Computed values

Within r²SCAN+rVV10, Au_i in tungstenite (tungsten disulfide) (space group No. 194) is found to have a Q_Bader(Au), q = +1 of 0.26 e, a Q_Bader(Au), q = 0 of 0.25 e and a Q_Bader(Au), q = -1 of 0.11 e.